Calculations on a Li–Lu defect pair (Li$_{\mathrm{i}}$–Lu$_{\mathrm{Hf}}$) in m-hafnium dioxide (charge 0, atom: O with 1 Li at 1.81 Å, 2 Hf at 2.05 to 2.12 Å and 1 Lu at 2.21 Å, 1.8 Å from the defect) with r²SCAN yield a QTAIM atomic charge of O in the ground state of -1.36 e and a defect-induced change in the Bader charge on oxygen of -0.06 e.

Calculations on substitutional Pd on the Si site in β-silicon nitride (+1 charge state, S = 1/2, symmetry close to Cs) with HSE06 yield a total spin population on the N atoms of 0.64 electrons, a total spin population on the Pd atoms of 0.34 electrons and a total spin population on the Si atoms of 0.03 electrons.

With harmonic transition-state theory on RPBE//rev-vdW-DF2, we obtain for the reaction Al(acac)Cl2* → AlCl2* + acac* on Al-terminated Ni2Al3(10-11) (acac: acetylacetonate) (remark: DFT didn't follow the whole path) a log₁₀ of the forward rate constant k$_f$ (s⁻¹) at 200 °C of 3.1, a log₁₀ of the forward rate constant k$_f$ (s⁻¹) at 300 °C of 4.9, a log₁₀ of the forward rate constant k$_f$ (s⁻¹) at 400 °C of 6.2, a log10(k$_{rev}$/s⁻¹) at 300 °C, per site at unit coverages of 5.9 and a log10 of the reaction probability per gas-surface collision at 300 °C of -5.9.

With HSE06, we obtain for a Zr–Mg defect pair (Zr$_{\mathrm{Al}}$–Mg$_{\mathrm{Al}}$) in corundum (aluminium oxide) (global-minimum configuration found for each charge state) (remark: the supercell may bias an open shell's anisotropy; not checked against measurements) a CTL (+1/0) referenced to the valence band edge, cell volume changed hydrostatically by -1.5% of 0.363 eV, a CTL (+1/0) referenced to the valence band edge, cell volume changed hydrostatically by +1.5% of 0.413 eV, a thermodynamic transition level ε(+1/0) relative to the valence band maximum under -2% biaxial strain in the (001) plane of 0.244 eV, a thermodynamic transition level ε(+1/0) relative to the valence band maximum under +2% biaxial strain in the (001) plane of 0.334 eV, a Fermi level above E$_V$ at which the stable charge state changes between +1 and 0, for the lowest-energy defect orientation at -1% strain under uniaxial stress along [100] of 0.360 eV and a Fermi level above E$_V$ at which the stable charge state changes between +1 and 0, for the lowest-energy defect orientation at +1% strain under uniaxial stress along [100] of 0.384 eV.

With RPBE//rev-vdW-DF2, we obtain for the reaction HI* → H* + I* on Ru(0001) precovered with 1.3 dmpd per nm² (1.59 nm² cell, dmpd: 2,4-dimethylpentadienyl) (remark: an adsorbed state may be short-lived; the saddle is mainly another motion than the bond's breaking) an energy barrier for the surface reaction from the adsorbed initial state of 0.21 eV.

With LAK on r2SCAN geometries, we obtain for an In atom (neighbours O at 2.14, 2.15, 2.17, 2.21 and 2.21 Å; H at 1.87 Å; nearest metal Ga at 3.08 Å; 1.87 Å from the defect) at an O vacancy holding one H (charge +1; as H on metal; the missing O was bonded to 2 In and 1 Ga; nearest metals In at 1.9 Å, In at 2.1 Å, Ga at 2.7 Å, Ga at 3.1 Å and Ga at 3.4 Å) in amorphous indium gallium zinc oxide with an atomic ratio of In:Ga:Zn = 3:2:1 (remark: such values missed their lab check, which had only other elements; a learned potential made the glass; the sign means little, as η is near 1) a ¹¹⁵In quadrupolar coupling constant C_Q of 120 MHz and an electric field gradient asymmetry parameter of 0.91.

With RPBE//rev-vdW-DF2, we obtain for the surface reaction CH$_2$NHC_ads → CHNHC_ads + H_ads on CoSi$_2$(110), Co/Si termination (remark: not checked against measurements) a ΔE$_{rxn}$ (species adsorbed separately) of 0.20 eV.

Calculations on the band of the symmetric C-H stretch of CH3 bonded to N (5 modes per cell) at the reacting site after the step Hf(NMe2)4 → Hf(NMe2)3* + NMe2* on clean Ir(111) (cell area 1.0 nm²) with r2SCAN+rVV10 (remark: such values missed their lab check in r2SCAN+rVV10; the product may have lower forms) yield a ν̃_harm of the band's lowest-wavenumber component of 2897 cm-1 and a highest harmonic frequency in the band of 2929 cm-1.

Calculations on a vacancy–F defect pair (V$_{\mathrm{O}}$–F$_{\mathrm{O}}$) in alpha-quartz silicon dioxide (net magnetization 0 μB (q = +1), 1 μB (q = 0)) with HSE06 (remark: such values missed their lab check) yield a relaxation energy in charge state +1, from the equilibrium geometry of charge state 0 of 2.11 eV and a relaxation energy in charge state 0, from the equilibrium geometry of charge state +1 of 2.41 eV.

Calculations on the reaction Zr(CH3O)(MeCp)2(CH3)* → Zr(MeCp)2(CH3)* + CH3O* on Si-terminated ZrSi2(021) (axes c < a < b) with rev-vdW-DF2 (remark: this method puts whole depositions too far uphill) yield a ΔE$_{rxn}$ (species adsorbed separately) of -0.59 eV.

Calculations on atomic H adsorbed on Ru/Si-terminated CsCl-type RuSi(110) precovered with 10.3 Si per nm² (0.97 nm² cell) with RPBE//rev-vdW-DF2 (remark: the same calculation in rev-vdW-DF2 missed its lab check on clean surfaces) yield an E$_{form}$ (ref. H$_2$(g)) of -0.28 eV and a ΔE$_{ads}$ relative to the clean surface (positive = weaker adsorption) of -0.19 eV.

With r²SCAN, we obtain for a P–Be defect pair (P$_{\mathrm{N}}$–Be$_{\mathrm{Ga}}$) in wurtzite gallium(III) nitride (global-minimum configuration found for each charge state) (remark: not checked against measurements) a lowest principal value of the defect elastic dipole, q = -1, Fermi energy at the valence-band maximum (expansion positive) of 5.9 eV, an intermediate principal value of the force dipole tensor (elastic dipole, positive for dilation of the crystal) in the -1 charge state, E$_F$ at the valence band top of 8.3 eV and a P$_{max}$(q = -1, E$_F$ = E$_{VBM}$), largest eigenvalue of the elastic dipole tensor (positive = expansion) of 11.0 eV.

With r2SCAN ΔSCF on HSE06 geometries, we obtain for an O atom (bonded to 2 Ge at 1.73 to 1.75 Å with an angle of 129°; 2.7 Å from the defect's centre; 4.0 Å into the amorphous GeO2 from the interface) at an O vacancy (charge 0; 1.5 Å into the amorphous GeO2 from the interface) in a stack of GeO2 on Ge(001) (remark: atoms' shifts narrowly missed their lab check; one small model of the interface) a change in the same atom's O 1s binding energy on introducing the defect of -0.50 eV.

With transition-state theory with Eckart tunneling on PW6B95-D3(BJ)//ωB97X-D3(BJ), we obtain for the homogeneous gas-phase protolytic reaction between GeH(OH)$_3$ and H$_2$O producing Ge(OH)$_4$ and H$_2$ (remark: the same calculation in ωB97M-V missed its lab check on rates) a log10(k$_∞$/cm³ molecule⁻¹ s⁻¹) at 100 °C of -35.2, a log10(k$_∞$/cm³ molecule⁻¹ s⁻¹) at 200 °C of -31.0, a log10(k$_∞$/cm³ molecule⁻¹ s⁻¹) at 300 °C of -28.1 and a log10(k$_∞$/cm³ molecule⁻¹ s⁻¹) at 400 °C of -26.0.

Calculations on a N–Ge defect pair (N$_{\mathrm{O}}$–Ge$_{\mathrm{Y}}$) in cubic yttrium(III) oxide (Ia$\bar{3}$) (charge +1, C1 symmetry, local vibrational mode: the 2nd highest of 4, mainly a stretch of Ge-N) with RPBE at r2SCAN's lattice (remark: its lab check passed, but had no case like this) yield a harmonic frequency of 632 cm-1.

Calculations on an Au interstitial defect in hafnium orthosilicate (I4$_1$/amd) with r2SCAN with HSE06 band edges (remark: a lower state may be missing; spin-orbit coupling matters here, and is left out; less sure for a partly filled d or f shell; the carriers may be the host's own; the host's gap may be too narrow) yield a double donor level (2+/+) above E$_v$ of 1.69 eV, a double donor level (2+/+) below E$_c$ of 5.56 eV, a transition level (+/-) above E$_v$ of 4.36 eV and a transition level (+/-) below E$_c$ of 2.89 eV.